Simulation summary

At the PET-MAD-S 1.6 (machine-learned potential) level, BSnN2Cl (I-4m2) (remark: without LO-TO splitting) shows an ω_max(Γ) of 1592 cm^-1. According to MACE-MPA-0 (machine-learned potential), AsSe (arsenic monoselenide) (#225) has a bulk modulus K of 69 GPa. At the DFT-PBEsol level, beta-tungsten silicide (biaxially strained by +1% in the (11-20) plane) shows a min. optical phonon freq. at Γ (imag. as negative) of 149.6 cm^-1. At the DFT-PBEsol level, PtHfSi2 (#47) (lattice parameters set to TiPtSi2 values) shows a mean distance to the closest neighbouring atom of 2.599 Å and an average distance from the Hf site to its 12 nearest neighbors of 2.717 Å. According to PET-MAD-S 1.6 (machine-learned potential), GaCuSTe (#39) has a volume of 22.9 Å³/atom. At the DFT-PBE level, an isolated sheet of ZnCuPCl (lattice parameters set to MnZnPCl values) shows a DOS within ~0.2 eV of E_F of 0.903 states/eV per atom, a spin polarization near the Fermi level of -60.44 % and a max. atomic spin moment m_s of 0.207 μ_B. At the DFT-PBE level, GaLaTe2H2 (#25) (lattice parameters set to YGaTe2H2 values) shows a calculated E_g of 0.00 eV. At the PBE+D3(BJ) level, an isolated sheet of GeSnS2Se2 (biaxial strain ε_∥ = -1.2%) shows a total energy per atom referenced to zero strain of 3.383 meV per atom and an average in-plane stress (tensile positive) of -1.202 N/m. According to DFT-PBEsol, SnSi2GeO8 (#2) has a formation enthalpy of -2.23 eV atom⁻¹. According to MACE-MPA-0 (machine-learned potential), Sr2HfSnO6 (P4/mbm) has a Γ-point frequency of the computational cell's topmost phonon branch of 778.2 cm^-1 and a total energy with respect to the I4/m-ordered phase of 10.54 meV per atom. At the r2SCAN0 level, TiZr2Pb3O9 (#38) (biaxially strained by -4.5% in the (100) plane) (remark: doubtful: the step to a band edge, which was taken from another method's bands, may not hold here) shows a calculated lowest direct band-gap energy E_dir of 4.871 eV. At the DFT-r2SCAN level, InAuCoZr2 (#65) (remark: doubtful: the k-mesh, or the interpolation on it, may be too coarse) shows a DOS within ~0.2 eV of E_F of 0.501 states/eV per atom. At the DFT (LDA) level, SnPbSb2 (#160) (lattice parameters set to PbSnBi2 values) shows a mean distance to the closest neighbouring atom of 3.070 Å and an average distance from the Sb site to its 6 nearest neighbors of 3.137 Å. At the DFT-r2SCAN level, an isolated sheet of As2S3 (diarsenic trisulfide) shows an E_vac − E_CBM of 4.57 eV. According to DFT-PBE, AuSe (P63mc) (remark: doubtful: it includes the strain energy of another functional's geometry) has a ΔE relative to C2/m (form 1) of 185.4 meV per atom. At the rigid-ion Morse (force field) level, Zn3MgO4 (#156) (biaxially strained by +3% in the (0001) plane) shows a total energy per atom referenced to zero strain of 8.215 meV per atom and a ⟨σ_∥⟩ (tension positive) of 2.434 GPa.